Simulation summary

With r2SCAN+U, we obtain for ScTiOsO6 (space group P42nm) a ΔE_f of -2.65 eV atom⁻¹. With r2SCAN+rVV10, we obtain for AuHgBr3 (space group Cm) a calculated electronic band gap of 1.85 eV. Calculations on Hf3MnN3 (space group P4/nmm) with r²SCAN yield a crystal density of 12.54 g cm⁻³, an energy relative to competing phases of 48 meV per atom, a cohesive energy E_c of 6.84 eV atom⁻¹ and a Fermi-level density of states of 0.33 per eV per atom. With r²SCAN, we obtain for Tl2InTaS5 (space group P-1) a crystal density of 5.80 g cm⁻³, an energy relative to competing phases of 42 meV per atom and a cohesive energy E_c of 4.06 eV atom⁻¹. With r²SCAN, we obtain for Fe2TaC (space group I4/mmm) a shear elastic modulus of 124 GPa and an elastic modulus (E) of 314 GPa. With spin-polarised G0W0@HSE06 (with PBEsol+U's spin-orbit coupling added), we obtain for VSb2O6 (space group P-31m) (start: HSE06) a fundamental gap from one-shot GW on top of HSE06 including spin–orbit effects of 2.05 eV, a conduction band edge spin splitting (HSE06+G0W0 with SOC) of 0.00 eV and an onset of unoccupied d states measured from E_C (G0W0+SOC, HSE06 starting point) of 3.85 eV. With r²SCAN, we obtain for magnesium metaborate (MgB2O4) (space group C222) a magnetic moment per atom of 0.00 μ_B/atom. Calculations on NiHfH3 (space group Cmcm) with r²SCAN yield an average E_des (full H2 desorption) of 0.78 eV per molecule and a total mass fraction releasable as H2 of 1.26 %. Calculations on silicon diphosphate (SiP2O7) (space group Pa-3) with r²SCAN yield a crystal density of 2.99 g cm⁻³, an energy relative to competing phases of 39 meV per atom and a cohesive energy E_c of 5.60 eV atom⁻¹. Measurements on it find a density of 3.232 g/cm³ (cubic high-temperature form, X-ray density, X-ray powder diffraction). With r²SCAN, we obtain for BaZrO2 (space group Pma2) a ΔE_f of -2.90 eV atom⁻¹. With r²SCAN, we obtain for CoRh2Be (space group P4/mmm) a magnetic moment per atom of 0.85 μ_B/atom. Calculations on MoNbZrN5 (space group P21) with r²SCAN yield a calculated minimum direct energy gap of 1.51 eV. Calculations on Ga2PtPd3Sc2 (space group Pn-3m) with r²SCAN yield an average volume per atom of 15.9 Å³ per atom. Calculations on ScCa2S3 (space group P-3m1) with r²SCAN yield a magnetic moment per atom of 0.00 μ_B/atom. With r²SCAN, we obtain for AlNbRh2 (001) (space group P4/mmm) a work function φ of 4.30 eV. With r²SCAN, we obtain for Nb8C (space group P4/mmm) a magnetic moment per atom of 0.00 μ_B/atom.